Calculated properties

We ran BEEF-vdW on rescaled rev-vdW-DF2 geometries on Cl out-diffusion at Si-terminated TaSi₂(10-12) (initial state: most stable subsurface site down to 2.15 Å, final state: most stable surface site, 1.0 Cl atoms nm⁻²) (remark: not checked against measurements; a host atom moved far off its site; metastable, as a structure with a displaced host atom lies over 1 eV lower; the saddle leads to a state with a displaced host atom; not the effective barrier, as the route passes a lower minimum that would trap the atom) and found that its energy of the saddle point relative to the starting site (without zero-point energy) is 0.09 eV.